Simulation summary

| Crystal | System | Method | Remark | Stable charge with the Fermi level at the VBM of amorphous In2O3 [e] | Stable charge with the Fermi level at the CBM of amorphous In2O3 [e] |
|---|---|---|---|---|---|
| interstitial oxygen near the interface between amorphous HfO$_2$ and the underlying amorphous In$_2$O$_3$ | 3.0 Å from interface 2 in a-HfO$_2$, coordinated by 3 Hf and 1 O in the 0 charge state and by 3 Hf in the -2 charge state | r2SCAN | one site in one model; shallow levels aren't counted | 0.00 | -2 |